Simulation summary

* orthorhombic iron(II) disulfide(1 0 0), d_slab = 6.6 Å: optB88-vdW (remark: doubtful: it includes the strain energy of another functional's geometry) surface energy 2.12 J/m²
* SnZrCl6 [R-3, No. 148], Ge-for-Sn substitution, 1 of 4 replaced: HSE06 mean dopant–neighbour distance over the 6 closest atoms 2.899 Å
* Rb2InBiBr6 [R3]: r2SCAN hole effective mass (harmonic mean over directions) 0.233 m₀
* K2NiBr5 [P4/mmm, No. 123], Se-for-Br substitution (5-fold site), 1 of 20 replaced: r2SCAN (remark: doubtful: the cells may differ in a second way, such as a distortion that only some of them made, so their differences needn't come from the stated change) mean shortest interatomic distance from the doping site 2.261 Å, relative change in volume per atom 0.815 %
* As2S2Se, sheet: HSE06 electron affinity (EA) 3.27 eV
* YSc3Sb3Te [Amm2, No. 38]: r2SCAN average DOS within approximately ±0.4 eV of the Fermi level 0.333 states/eV per atom, formation energy referenced to the Cmmm phases of Sc4Sb3Te and Y4Sb3Te 12.04 meV per atom
* Sc6PtSn2 [P31m, No. 157], neutral Sc vacancy defect (14-fold site), relative to the pure elements, supercell of 27 atoms: HSE06 (remark: doubtful: it includes the strain energy of another functional's geometry) E_f 2.35 eV
* CsRbAs3 [Fmmm], K substituting for Cs, 1 in 6: MS0 calculated largest eigenvalue gap in the neighborhood of the Fermi level 0.675 eV, calculated gap between the highest occupied and lowest unoccupied levels 0.675 eV
* stannite-type Cu2CdSnTe4: HSE06 (remark: doubtful) calculated largest eigenvalue gap in the neighborhood of the Fermi level 0.670 eV
* In3BiTe4 [I4/mmm, No. 139], neutral In antisite on the Te site (next to 2 Bi and 4 In), 32-site supercell: SG4 average DOS within approximately ±0.4 eV of the Fermi level 0.434 states/eV per atom
* yttrium scandate [R3, No. 146]: HSE06 calculated largest eigenvalue gap in the neighborhood of the Fermi level 6.084 eV, calculated gap between the highest occupied and lowest unoccupied levels 6.084 eV [expt.: YScO3 (amorphous): band gap = 6.0 eV (film)]
* La5NS4 [I4/mmm]: r2SCAN+rVV10 average DOS within approximately ±0.2 eV of the Fermi level 0.436 states/eV per atom